Simulation summary

compound, case, theory, remark, "energy of the reaction end point, taking the isolated charge-neutral passivated site plus H2O(g) as zero [eV]"
•Si≡Si3 defect near the Al2O3/Si(001) interface, "0.5 Å into the Si from interface 2, the lower (001) face of Si against Al2O3, total charge 0, reaction: Si-F + H2O → Si-OH + HF", HISS, one path at one site in one model; an end point may not be fully relaxed; the path dips below its end; not checked against measurements, 0.22